Calculated properties

Within r²SCAN-D4//ωB97X-D3(BJ), the gas-phase dissociative ionization e⁻ + TaO2Br → TaO2 + Br⁺ + 2 e⁻ (remark: not checked against measurements) is found to have a thermochemical threshold energy at 0 K of 15.78 eV.